Computed values

An ultrathin sheet of 2H-lanthanum dibromide [P63/mmc, No. 194] (layer number N = 1) was studied in PBE+D3(BJ), where its ⟨d_NN⟩ equals 3.044 Å, its thickness excluding van der Waals radii equals 3.859 Å and its a-axis length equals 4.077 Å.